DFT-LDA gives monoclinic Cu2SnTe3 in Cm, #8 an electronic density of states near the Fermi level (within about 0.4 eV) of 0.225 states/eV per atom.
N12 predicts that Al4Hf2NbC6 in R-3m has an electronic density of states near the Fermi level (within about 0.4 eV) of 0.185 states/eV per atom.
r2SCAN meta-GGA gives cubic RhPtGe(110) surface in F-43m, #216 (d_slab = 4.1 Å) a work function φ of 5.13 eV.
DFT (PBEsol) gives hexagonal YNi2In in P63/mmc, #194 a lowest zone-center optical phonon frequency (negative if imaginary) of 83.72 cm⁻¹.